First-principles data

Formula	Case	Functional	Remark	Result
SiO2 on Si(001) (model 3)	Si dangling bond (backed by three Si, a centre of the Pb family) with added OH near the interface, 0.9 Å into the Si from interface 1	HISS	one site in one model; the site was built around H, so may be tight; a lower structure may be missing; includes a wider rearrangement of the stack; not checked against measurements	passivation reaction energy (negative if exothermic) exchanging atoms with O2 molecules and H2 molecules (Fermi level at mid-gap of Si) -5.05 eV; passivation energy with H2O, releasing 1/2 H2 (negative if exothermic, Fermi level at Si midgap) -2.29 eV
Si4O5N2 on Si(001)	Si dangling bond (backed by three Si, a centre of the Pb family) with added OH near the interface, 0.9 Å into the Si from interface 1	DFT-r2SCAN	one site in one model; the site was built around H, so may be tight; a lower structure may be missing; not checked against measurements	passivation reaction energy (negative if exothermic) exchanging atoms with O2 molecules and H2 molecules (Fermi level at mid-gap of Si) -3.43 eV; passivation energy with H2O, releasing 1/2 H2 (negative if exothermic, Fermi level at Si midgap) -0.95 eV
Si dangling bond (backed by two Ge and one Si) with added OH near the interface of HfO2/SiO2 on Si0.75Ge0.25(001) strained to Si	0.6 Å inside Si0.75Ge0.25 from its lower (001) interface with SiO2 (interface 4)	DFT-HSE06	one site in one model; the site was built around H, so may be tight; a lower structure may be missing; not checked against measurements	passivation reaction energy (negative if exothermic) exchanging atoms with O2 molecules and H2 molecules (Fermi level at mid-gap of Si0.75Ge0.25) -3.81 eV; passivation reaction energy (negative if exothermic) from H2O, releasing 1/2 H2 (Fermi level at mid-gap of Si0.75Ge0.25) -1.19 eV